rVV10 run on tetragonal antiperovskite Li2HOCl finished: shear modulus (VRH average) = 15.50 GPa, VRH-averaged elastic modulus E = 39.91 GPa, C11 = 61.28 GPa, C12 = 47.88 GPa, C13 = 23.10 GPa
GGA-PBEsol run on Ga2B4N3P3 (C222) finished: shear modulus (VRH average) = 117.4 GPa, VRH-averaged elastic modulus E = 291.6 GPa, Poisson's ratio (Voigt–Reuss–Hill average) = 0.241, theoretical Vickers hardness (H_v, empirical model) = 17.73 GPa, isotropic aggregate V_P = 9.016 km s⁻¹
PET-OMAD-S (machine-learned potential) run on CsAlSi (P-6m2) finished: shear modulus (VRH average) = 19.31 GPa, VRH-averaged elastic modulus E = 47.57 GPa, C11 = 86.44 GPa, C12 = 26.78 GPa, C13 = 6.68 GPa, C33 = 39.77 GPa
rVV10 run on MgGa2Te4 (R-3m) finished: shear modulus (VRH average) = 13.78 GPa, VRH-averaged elastic modulus E = 35.71 GPa, C11 = 55.98 GPa, C12 = 26.32 GPa, C13 = 12.89 GPa, C33 = 49.27 GPa